According to AMSET (on r2SCAN's bands), CdAl2SnAs4 (space group Pmn21, No. 31) has a μ_e in the photovoltaic cell of 879.9 cm²/(V s) and a hole drift mobility in the PV cell of 178.7 cm²/(V s).
At the DFT-r2SCAN level, Ru6Si (space group P21/m, No. 11) shows a calculated density of 11.37 g/cm^3, a signed distance to the hull of all other phases (positive above) of 35 meV per atom, an E_coh per atom of 6.22 eV per atom and an electronic DOS g(E_F) of 0.65 per eV per atom.
According to r2SCAN+U, NiVF4 (space group P21212, No. 18) has a site magnetic moment (max.) of 2.26 μB, a magnetisation μ_0M of 0.00 T and a ferromagnetic stabilization energy relative to the lowest competing magnetic order of -22 meV per magnetic atom.
At the r2SCAN+U level, LaCu7O12 (space group Im-3, No. 204) shows a modulus of elasticity in shear of 92 GPa and an E-modulus of 238 GPa.
According to r2SCAN+U, CaMo2O4 (space group Fd-3m, No. 227) has a site magnetic moment (max.) of 1.77 μB, a magnetisation μ_0M of 0.00 T and a ferromagnetic stabilization energy relative to the lowest competing magnetic order of -81 meV per magnetic atom.
According to DFT-r2SCAN, Hf3O5 (space group P21/c, No. 14) has a heat of formation of -3.48 eV per atom.
At the DFT-r2SCAN level, BaAuGaO4 (space group Pnna, No. 52) shows a cell volume per atom of 14.9 Å³ per atom.
At the DFT-r2SCAN level, a (031)-oriented Pd2CoSi surface (space group Pnma, No. 62) shows a surface energy per unit area of 1.68 J m-2.
According to DFT-r2SCAN, Co2Zn3 (space group P4132, No. 213) has a net magnetic moment μ of 0.63 μ_B/atom.
At the the RPA on the spins' coupling (on r2SCAN+U's orbitals) level, LiYVO4 (space group P-421m, No. 113) shows an energy of antiparallel relative to parallel spins in the random phase approximation of -49 meV per magnetic atom.
According to DFT-r2SCAN, post-spinel NaRu2O4 has a cell volume per atom of 10.6 Å³ per atom.
At the r2SCAN+rVV10 level, ScC3N5 (space group P-6, No. 174) shows a calculated density of 1.87 g/cm^3, a signed distance to the hull of all other phases (positive above) of 234 meV per atom and an E_coh per atom of 6.03 eV per atom.